Computed values

Compound & Space group & Functional & Density [g/cm³] & Energy relative to competing phases [meV/atom] & Cohesive energy (E$_{coh}$) [eV atom⁻¹] & N(E$_F$) [per eV per atom] \\
\hline
SrAu2Al2 & P4/nmm & r2SCAN & 8.37 & 8 & 3.86 & 0.44 \\